At the r2SCAN level, trigonal Mg$_2$Zn$_6$S$_5$Se$_3$ (space group P3m1) shows a frequency of the lowest Γ-point optical mode (negative values denote imaginary frequencies) of 26.07 1/cm, an average κ$_L$ at 300 K of 11.41 W m⁻¹ K⁻¹, a κ$_L$ (⊥ c, 300 K) of 13.28 W m⁻¹ K⁻¹, a lattice contribution to the c-axis thermal conductivity at 300 K of 7.652 W m⁻¹ K⁻¹ and an orientation-averaged phonon thermal conductivity at 300 K for isotopically pure material of 11.96 W m⁻¹ K⁻¹.

At the PBEsol level, MgZnAl (space group Cmcm) shows a frequency of the lowest Γ-point optical mode (negative values denote imaginary frequencies) of 88.65 1/cm, a λ$_e$-ph of 0.525 and an electron MFP at 300 K of 11.04 nm.

At the LDA level, hexagonal KLaO$_2$ (space group P6$_3$/mmc) shows a frequency of the lowest Γ-point optical mode (negative values denote imaginary frequencies) of 38.43 1/cm, a direction-averaged optical dielectric constant of 3.790, a n$_∞$ (orientational average) of 1.947 and a birefringence Δn (n$_e$ − n$_o$) of -0.211.

According to r2SCAN, A15 Mo$_3$Ir (+2% strain along [111], no Poisson relaxation) has a frequency of the lowest Γ-point optical mode (negative values denote imaginary frequencies) of 78.97 1/cm.

According to rVV10, trigonal Hf$_5$S$_3$Se$_5$Te$_2$ (space group P3m1) (+4.5% (0001) biaxial strain) has a frequency of the lowest Γ-point optical mode (negative values denote imaginary frequencies) of 11.86 1/cm.

At the r2SCAN level, chalcopyrite-type ZnSnP$_2$ (uniaxial [001] strain of +1.6%) shows a frequency of the lowest Γ-point optical mode (negative values denote imaginary frequencies) of 86.57 1/cm.

According to PET-OMAD-S (machine-learned potential), A15 Cr$_3$Ge (-3% (001) biaxial strain) has a frequency of the lowest Γ-point optical mode (negative values denote imaginary frequencies) of 156.2 1/cm.

According to PBEsol, tetragonal NbIr (space group P4/mmm) (-0.8% (110) biaxial strain) has a frequency of the lowest Γ-point optical mode (negative values denote imaginary frequencies) of 151.0 1/cm.

At the HSE06 level, cubic CaZrCl$_6$ (space group Fm$\bar{3}$m) shows a frequency of the lowest Γ-point optical mode (negative values denote imaginary frequencies) of -34.64 1/cm.

According to PBEsol, orthorhombic Sc$_3$RuGaAl$_2$Ge$_2$ (space group Amm2) has a frequency of the lowest Γ-point optical mode (negative values denote imaginary frequencies) of 126.9 1/cm.

According to PET-OMat-S (machine-learned potential), orthorhombic TaHfMo$_2$P$_4$ (space group Amm2) has a frequency of the lowest Γ-point optical mode (negative values denote imaginary frequencies) of 106.8 1/cm.

At the HSE06 level, trigonal La$_2$Au (space group P$\bar{3}$m1) shows a frequency of the lowest Γ-point optical mode (negative values denote imaginary frequencies) of 48.59 1/cm.

At the r2SCAN level, orthorhombic YAgSSe (space group Cmm2) shows a frequency of the lowest Γ-point optical mode (negative values denote imaginary frequencies) of 34.59 1/cm.

At the PBEsol level, Ti3Pt (space group Pm-3n) (+1% biaxial strain in the (111) plane) shows a frequency of the lowest Γ-point optical mode (negative values denote imaginary frequencies) of 115.0 1/cm.

According to PBEsol, rhombohedral NaIrSSe (space group R3m) has a frequency of the lowest Γ-point optical mode (negative values denote imaginary frequencies) of -77.72 1/cm.

At the PET-MAD-S 1.6+D3(BJ) (machine-learned potential) level, rhombohedral InTe (space group R3m) (-3% (0001) biaxial strain) shows a frequency of the lowest Γ-point optical mode (negative values denote imaginary frequencies) of 32.96 1/cm.